Computed values

crystal	system	functional	remark	result
wurtzite AlN doped with 41.7% Gd on the cation sites	zero stress, one Al$_{28}$Gd$_{20}$N$_{48}$ special quasirandom structure (SQS), single-domain	hybrid DFT (HSE06)	not checked against measurements	e$_{33}$ 2.01 C m⁻²; e$_{31}$ -0.61 C m⁻²; e$_{15}$ -0.39 C m⁻²; piezoelectric modulus e$_{31}$,f of a laterally clamped film -1.78 C m⁻²
wurtzite AlN co-doped with Ca (16.7% of cation sites) and V (8.33% of cation sites)	zero stress, one Al$_{36}$Ca$_{8}$V$_{4}$N$_{48}$ special quasirandom structure (SQS), single-domain	DFT (r2SCAN)	not checked against measurements	e$_{33}$ 1.39 C m⁻²; e$_{31}$ -0.46 C m⁻²; e$_{15}$ -0.36 C m⁻²; piezoelectric modulus e$_{31}$,f of a laterally clamped film -1.05 C m⁻²
wurtzite AlN doped with 8.33% Gd on the cation sites	(0001) film, biaxial strain ε = +1%, one Al$_{44}$Gd$_{4}$N$_{48}$ quasirandom cell, no domain walls	DFT (LDA)	not checked against measurements	e$_{33}$ 2.00 C m⁻²; e$_{31}$ -0.66 C m⁻²; e$_{15}$ -0.31 C m⁻²; piezoelectric modulus e$_{31}$,f of a laterally clamped film -1.45 C m⁻²
wurtzite AlN co-doped with Ca (16.7% of cation sites) and Ti (16.7% of cation sites)	(0001) film, biaxial strain ε = -1%, one Al$_{32}$Ca$_{8}$Ti$_{8}$N$_{48}$ quasirandom cell, no domain walls	DFT (LDA)	not checked against measurements	e$_{33}$ 1.53 C m⁻²; e$_{31}$ -0.69 C m⁻²; e$_{15}$ -0.39 C m⁻²; piezoelectric modulus e$_{31}$,f of a laterally clamped film -1.45 C m⁻²
Gd-doped polar orthorhombic HfO$_{2}$ (Pca2₁) with Gd on 6.25% of cation sites and charge-compensating vacancies on 1.56% of O sites	film orientation (001), biaxial strain -2%, alloy model: one Hf$_{30}$Gd$_{2}$O$_{63}$ SQS, domain state: single, tensor axes: 1 = long axis, 3 = P direction from the fluorite reference	DFT (PBEsol)	not checked against measurements	e$_{33}$ -0.84 C m⁻²; e$_{31}$ -0.71 C m⁻²; e$_{32}$ -1.44 C m⁻²; e$_{15}$ 0.01 C m⁻²; e$_{24}$ 0.79 C m⁻²
Sc-doped polar orthorhombic HfO$_{2}$ (Pca2₁) with Sc on 6.25% of cation sites and charge-compensating vacancies on 1.56% of O sites	film orientation (111), biaxial strain -2%, alloy model: one Hf$_{30}$Sc$_{2}$O$_{63}$ SQS, domain state: single, tensor axes: 1 = long axis, 3 = P direction from the fluorite reference	DFT (LDA)	not checked against measurements	e$_{33}$ -1.66 C m⁻²; e$_{31}$ -0.76 C m⁻²; e$_{32}$ -1.37 C m⁻²; e$_{15}$ -0.06 C m⁻²; e$_{24}$ 0.73 C m⁻²
wurtzite ZnO doped with 33.3% Mg on the cation sites	(0001) film, biaxial strain ε = +1%, one Zn$_{32}$Mg$_{16}$O$_{48}$ quasirandom cell, no domain walls	DFT (LDA)	not checked against measurements	e$_{33}$ 1.64 C m⁻²; e$_{31}$ -0.63 C m⁻²; e$_{15}$ -0.45 C m⁻²; piezoelectric modulus e$_{31}$,f of a laterally clamped film -1.64 C m⁻²
polar orthorhombic (Pca21) ZrO2 with Y on 6.25% of the cation sites and compensating vacancies on 1.56% of the O sites	(001) film at +1% biaxial strain, one quasi-random Zr30Y2O63 cell, single domain, axis 1 the long one and 3 along the polarization as counted from fluorite	DFT (r2SCAN)	not checked against measurements	e$_{33}$ -1.62 C m⁻²; e$_{31}$ -2.21 C m⁻²; e$_{32}$ -1.86 C m⁻²; e$_{15}$ -0.38 C m⁻²; e$_{24}$ 0.62 C m⁻²